DFT results

At the r²SCAN + SOC level, electrons in Ca2HfTiO6 (P21/c) shows a Seebeck coefficient at 900 K (doping 1e+18 per cm³) of -800 μV/K, a Seebeck coefficient at 900 K (doping 1e+19 per cm³) of -602 μV/K, a Seebeck coefficient at 900 K (doping 1e+20 per cm³) of -404 μV/K and a Seebeck coefficient at 900 K (doping 1e+21 per cm³) of -210 μV/K.
According to r²SCAN+U, dolomite-type MnSnB2O6 has a nearest neighbours (B–O) of 1.38 Å, a nearest neighbours (Sn–O) of 2.07 Å and a nearest neighbours (Mn–O) of 2.21 Å.
According to r²SCAN + SOC, electron transport in SnGaInO5 (P2/m, #10) has a Seebeck coefficient at 300 K (doping 1e+18 per cm³) of -318 μV/K, a Seebeck coefficient at 300 K (doping 1e+19 per cm³) of -139 μV/K and a Seebeck coefficient at 300 K (doping 1e+20 per cm³) of -37 μV/K.
According to r2SCAN meta-GGA, Sr3SbBO3 (P63/mmc) (at 600 K) has a median free path (heat carriers) of 12 nm, a median speed (heat carriers) of 2.5 km/s and a median lifetime (heat carriers) of 4.7 ps.
According to r²SCAN+rVV10 and r²SCAN, Bi2Ge2Te5 (R3m) has a largest shear thickness coupling k2 of 3.9 %, a largest clamped film e31f of 0.80 C/m² and a largest harvesting figure of 1.1 GPa.
According to r²SCAN+U, AgMnO2 (C2/m) (at 600 K) has a lattice thermal conductivity (a) of 4.0 W/(m K), a lattice thermal conductivity (b) of 14 W/(m K) and a lattice thermal conductivity (c) of 12 W/(m K).
At the r2SCAN meta-GGA level, CuYOTe (P4/nmm, #129) shows an electron Frohlich coupling of 1.65, an electron polaron binding of 57 meV, an electron polaron mass of 1.5 m_e, a hole Frohlich coupling of 1.42, a hole polaron binding of 49 meV and a hole polaron mass of 0.66 m_e.
At the r2SCAN meta-GGA level, Y2O2(SO4) (C2/c) shows a strongest infrared line of 362 cm-1, a strongest infrared line's intensity of 1060 km/mol, a total infrared intensity of 6875 km/mol and a highest polar longitudinal frequency of 1240 cm-1.
At the r²SCAN + SOC level, p-type transport in GaInZnSe4 (I-4, #82) shows a highest power factor over relaxation time (300 K) of 8.8 ×10¹⁰ W/(m K² s), a highest power factor over relaxation time (600 K) of 31 ×10¹⁰ W/(m K² s) and a highest power factor over relaxation time (900 K) of 58 ×10¹⁰ W/(m K² s).
At the r2SCAN meta-GGA level, HfMgBi2O6 (R3, #146) (at 300 K) shows a cubic forces at classical thermal displacements percent of harmonic of 15, a four phonon percent of heat carrying phonons scattering of 14 and a tunnelling percent of conductivity of 18.
At the HSE06 + SOC level, p-type transport in zirconium phosphite (Zr(HPO3)2) (P-3, #147) shows a highest power factor over relaxation time (300 K) of 10 ×10¹⁰ W/(m K² s), a highest power factor over relaxation time (600 K) of 20 ×10¹⁰ W/(m K² s) and a highest power factor over relaxation time (900 K) of 27 ×10¹⁰ W/(m K² s).
At the r2SCAN meta-GGA level, Ti2ZrPb3O9 (Cm, #8) (remark: signs depend on the cell's orientation) shows an ions' part of the Pockels coefficient (r13) of -26.7 pm/V, an ions' part of the Pockels coefficient (r62) of 21.7 pm/V, an ions' part of the Pockels coefficient (r33) of 18.8 pm/V, an ions' part of the Pockels coefficient (r11) of 16.1 pm/V, an ions' part of the Pockels coefficient (r53) of 17.1 pm/V and an ions' part of the Pockels coefficient (r42) of 12.0 pm/V.